Simulation summary

* ZnGeSbP [I2<sub>1</sub>2<sub>1</sub>2<sub>1</sub>, no. 24]: DFT-r2SCAN (remark: doubtful) electron effective mass 0.05 m_e
* ZrPtPdIn(110) [F-43m, no. 216], 9.3 Å film: DFT-HSE06 density of states within about 0.2 eV of the Fermi level 0.472 states/eV per atom
* YbAuSb [P6<sub>3</sub>mc, no. 186]: DFT-r2SCAN (remark: doubtful: the average over energy may be far from the value at the Fermi level itself, and can even change the other way) density of states within about 0.2 eV of the Fermi level 0.218 states/eV per atom
* CsCeCuS<sub>3</sub> [Cmcm, no. 63], Pr at the Ce position, 1 in 6: TASK net spin moment of the cell 1 μB, largest spin moment on one atom 1.515 μB
* Hf2ZrPd9 [P4/mmm], neutral Zr-on-Hf antisite, 24-atom cell: r2SCAN+SOC (remark: doubtful: the average over energy may be far from the value at the Fermi level itself, and can even change the other way) density of states within about 0.4 eV of the Fermi level 0.579 states/eV per atom
* Y<sub>3</sub>AlSe<sub>2</sub>(001) [Immm, no. 71], 6.3 Å film: DFT-PBEsol (remark: doubtful) density of states within about 0.2 eV of the Fermi level 0.533 states/eV per atom
* Ca3ZnO4 [Cmmm], neutral O vacancy (next to 5 Ca and 1 Zn), 32-atom cell, from the pure elements: SevenNet-0 (machine-learned potential) formation energy 6.04 eV
* Rb<sub>2</sub>VF<sub>4</sub> [I4/mmm, no. 139], Cs at the Rb position, 1 in 8: vdW-DF2 calculated widest gap near the Fermi level 1.083 eV, calculated gap between filled and empty levels 1.083 eV
* Ba<sub>2</sub>ZnSn(110) [Fm-3m, no. 225], 11.6 Å film: DFT-r2SCAN (remark: doubtful: it includes the strain energy of another functional's geometry) surface energy 0.47 J/m2
* TiNb<sub>2</sub>Si<sub>5</sub>Ge [C2, no. 5]: DFT-r2SCAN calculated band gap 0.00 eV
* Mo3S2SeTe3 [Cm], sheet, 1 layer: DFT-HSE06 calculated smallest direct gap 1.779 eV
* ordered Cd<sub>0.5</sub>Hg<sub>0.5</sub>S<sub>0.25</sub>Te<sub>0.75</sub>(010) [Cm, no. 8], 11.2 Å film: DFT-r2SCAN calculated band gap 0.99 eV
* CoAl6Ge2 [P-62m], (10-10) surface, 23.0 Å film: SOGGA density of states within about 0.2 eV of the Fermi level 0.287 states/eV per atom
* AgAlSSe [Cc]: DFT-HSE06 shear modulus (Hill average) 20.85 GPa, Young's modulus (Hill average) 56.14 GPa, Poisson's ratio (Hill average) 0.346, longitudinal speed of sound in a polycrystal 4.466 km/s, transverse speed of sound in a polycrystal 2.165 km/s, elastic Debye temperature 254.9 K
* Zr<sub>6</sub>PdSe<sub>2</sub> [P-62m, no. 189]: PET-MAD-S 1.6 (machine-learned potential) lowest optical phonon at the zone centre (negative if imaginary) 83.10 cm⁻¹
* ZnPVO<sub>5</sub> [C2/c, no. 15]: HISS calculated widest gap near the Fermi level 4.091 eV, calculated gap between filled and empty levels 4.091 eV, largest spin moment on one atom 1.636 μB
* AgCu2I4 [I-4]: DFT-r2SCAN density of states within about 0.4 eV of the Fermi level 0.767 states/eV per atom
* Zr4FeCu3 [P4/mmm]: DFT-r2SCAN magnetic moment 0.28 μB/atom
* LaCuCdAs<sub>2</sub> [P3m1, no. 156], Zn at the Cu position, 1 in 6: DFT-r2SCAN substitution energy 0.20 eV
* Ta<sub>2</sub>NbW<sub>4</sub> [Cm, no. 8], neutral W-site vacancy (site 3 of 4), 28-atom cell, from the pure elements: DFT-PBEsol formation energy 4.12 eV
* PtAg<sub>5</sub>(10-10) [P-62m, no. 189], 8.5 Å film: BEEF-vdW work function 4.42 eV
* Sc<sub>5</sub>PdNi<sub>4</sub>(110) [P4/mmm, no. 123], 6.7 Å film: DFT-HSE06 (remark: doubtful) density of states within about 0.2 eV of the Fermi level 0.561 states/eV per atom
* Sn<sub>3</sub>Ge<sub>8</sub>Si [P3m1, no. 156], Ga at the Si position, 1 in 4: DFT (LDA) calculated gap between filled and empty levels 0.000 eV
* Zr<sub>5</sub>ZnSn<sub>3</sub> [P6<sub>3</sub>/mcm, no. 193], Au at the Zn position, 1 in 4: DFT-r2SCAN substitution energy -0.06 eV
* FeSb<sub>2</sub>O<sub>6</sub>, (100)-oriented slab, about 9 Å thick: DFT-PBEsol work function 5.92 eV
* YZrGe(100) [P4/nmm, no. 129], 8.3 Å film: DFT-r2SCAN surface energy 1.56 J/m2
* La<sub>4</sub>Zr<sub>3</sub>O<sub>12</sub> [R-3, no. 148], neutral O-site vacancy (3-fold site), 38-atom cell, from the pure elements: r2SCAN+D3(BJ)-ATM formation energy 6.74 eV
* orthorhombic ZnSiN2 [Pna21], In substituting for Si, 1 in 8: DFT-r2SCAN lattice constant a 5.315 Å, lattice constant b 6.305 Å, lattice constant c 5.094 Å, mean distance from the doped site to its 4 nearest neighbours 2.079 Å, change in volume per atom 3.853 %
* Ti<sub>6</sub>RhCu(100) [I4/mmm, no. 139], 10.6 Å film: DFT (LDA) density of states within about 0.2 eV of the Fermi level 1.303 states/eV per atom
* CaTiO<sub>3</sub>(10-11) [R-3, no. 148], 13.1 Å film: DFT-PBEsol surface energy 1.00 J/m2
* SiN2 [Pa-3], Pt substituting for Si, 1 in 8: DFT-HSE06 substitution energy 4.36 eV
* Fe2TlS2 [I4/mmm], (100) surface, 5.4 Å film: BEEF-vdW (remark: doubtful: it includes the strain energy of another functional's geometry) surface energy 0.74 J/m2